Simulation summary

Calculations on the C–Fe complex (C_O–Fe_Ga) in beta-gallia in No. 12 with PBE0 (remark: the host may rearrange around C_O–Fe_Ga(+5); C_O–Fe_Ga(+5) may not be converged) yield an E(5+/3+) - E_VBM of 2.25 eV.
With DFT (r2SCAN), we obtain for the (011) surface of HfZr2NiIr2Ga3 in Amm2 (ending in half a plane of Ga over ZrNiGa, Ga, Ir and Hf and, on the other side, ending in half a plane of Ga over Ir and Zr) a mean E_surf of 2.14 J/m^2 and a mean surface stress (f_xx + f_yy)/2 (tension positive) of 0.9 N/m.
With r2SCAN+rVV10 with HSE06 band edges, we obtain for Al on Zr's site in 1T-ZrS2 in P-3m1 (remark: further charges may be stable) an E(+/−) - E_VBM of 0.23 eV and an E_CBM - E(+/−) of 1.45 eV.
Calculations on a (001)-oriented SrRhGe3 surface in No. 107 (Rh-terminated, with 2 Ge beneath) with DFT (r2SCAN) yield a work function of 4.6 eV.